According to BEEF-vdW, LaFeCoB2 (I-4m2) has a calculated band gap E_g of 0.0 eV.
According to MS0, a 2D form of rhombohedral Bi1 Sb1 Se1 Te2 (No. 166) (3L) has a calculated band gap E_g of 0.4 eV.
According to HSE06@PBE, orthorhombic ordered Ga0.5Al0.5N (No. 29) has a calculated band gap E_g of 4.4 eV.
According to hybrid DFT (HSE06), triclinic ordered In0.5Al0.25Ga0.25Se (No. 1) has a calculated band gap E_g of 0.7 eV.
At the DFT (r2SCAN) level, YScTa2O8 (P2) shows a calculated band gap E_g of 4.7 eV.
At the hybrid DFT (HSE06) level, the (010) surface of Li3SbNi2O6 (C2/m) (13.4 Å film) shows a calculated band gap E_g of 3.8 eV.
At the hybrid DFT (HSE06) level, the (010) surface of IrIn (C2/m) (6.7 Å film) shows a calculated band gap E_g of 0.0 eV.
According to hybrid DFT (HSE06), a (100)-oriented tetragonal Bi2 F2 O1 Sr2 Ti2 surface (No. 139) (8.1 Å thin film) has a calculated band gap E_g of 0.0 eV.
At the HISS level, a (10-10)-oriented trigonal Ag2 Mg3 Rh1 surface (No. 164) (11.8 Å thin film) shows a calculated band gap E_g of 0.0 eV.
According to HISS, the (010) surface of LaYS3 (P21/m) (11.9 Å film) has a calculated band gap E_g of 2.7 eV.
According to AM05, a (10-10)-oriented hexagonal Ag6 Ca1 Sr2 surface (No. 191) (7.1 Å thin film) has a calculated band gap E_g of 0.0 eV.
According to hybrid DFT (HSE06), the (10-10) surface of MgYPd (P-62m) (12.8 Å film) has a calculated band gap E_g of 0.0 eV.
At the DFT (r2SCAN) level, the (001) surface of RhGeTe (Pbca) (11.5 Å film) shows a calculated band gap E_g of 0.5 eV.
At the hybrid DFT (HSE06) level, a (100)-oriented monoclinic Ag2 Pd5 surface (No. 15) (12.3 Å thin film) shows a calculated band gap E_g of 0.0 eV.
According to DFT (r2SCAN), a (110)-oriented monoclinic Au3 Ca2 Pd2 surface (No. 12) (12.0 Å thin film) has a calculated band gap E_g of 0.0 eV.
According to hybrid DFT (HSE06), a (001)-oriented monoclinic Ca1 Ge2 Zn3 surface (No. 12) (13.5 Å thin film) has a calculated band gap E_g of 0.0 eV.
According to hybrid DFT (HSE06), a (100)-oriented tetragonal Cd2 In1 Na1 S4 surface (No. 121) (12.1 Å thin film) has a calculated band gap E_g of 2.3 eV.
At the HSE06+D3(BJ) level, monoclinic As2Te3 (arsenic telluride) (No. 12) shows a calculated band gap E_g of 0.4 eV. Measurements on As2Te3 (monoclinic, C2/m) find a band gap of 1.0 eV (0 K).
At the hybrid DFT (HSE06) level, orthorhombic Ag3 Al2 Ni3 (No. 25) shows a calculated band gap E_g of 0.0 eV.
At the PBEsol+DMFT level, the (111) surface of MnSb2 (Pa-3) (3.7 Å film) shows a calculated band gap E_g of 0.0 eV.
According to hybrid DFT (HSE06), monoclinic Bi1 K2 La1 Se4 (No. 10) has a calculated band gap E_g of 2.4 eV.
According to PBE0, TaNb3N4O4 (C2) has a calculated band gap E_g of 2.9 eV.
According to hybrid DFT (HSE06), a (001)-oriented orthorhombic Mg5 Mn1 Pt6 surface (No. 71) (18.7 Å thin film) has a calculated band gap E_g of 0.0 eV.
According to HSE06+D3, monoclinic S2 Se6 Sn3 Ti1 (No. 8) has a calculated band gap E_g of 0.8 eV.
According to hybrid DFT (HSE06), Ru3PtGeSi3 (P4mm) has a calculated band gap E_g of 0.0 eV.
According to hybrid DFT (HSE06), a (11-20)-oriented trigonal As2 Mg1 O6 surface (No. 162) (4.8 Å thin film) has a calculated band gap E_g of 4.0 eV.
At the hybrid DFT (HSE06) level, a (110)-oriented tetragonal Au1 Hf1 Pt2 surface (No. 123) (9.7 Å thin film) shows a calculated band gap E_g of 0.0 eV.
At the HLE17 level, tetragonal Zn2SiO4 (zinc silicate) (No. 121) shows a calculated band gap E_g of 4.1 eV. Experiment gives Zn2SiO4 (willemite, R-3) a band gap of 5.4 eV.
At the hybrid DFT (HSE06) level, cubic Ga1 Ti3 (No. 221) shows a calculated band gap E_g of 0.0 eV.
At the hybrid DFT (HSE06) level, the (100) surface of Sc3Sb2Te (C2/m) (14.5 Å film) shows a calculated band gap E_g of 0.0 eV.
According to DFT (PBEsol), the (101) surface of V3Mo2Rh (P4/mmm) (5.7 Å film) has a calculated band gap E_g of 0.0 eV.
At the DFT (r2SCAN) level, a (110) thin film of Fe1 Ir4 Zn1 (roughly 8 Å in thickness, outermost Fe sites occupied by Co) shows a calculated band gap E_g of 0.0 eV.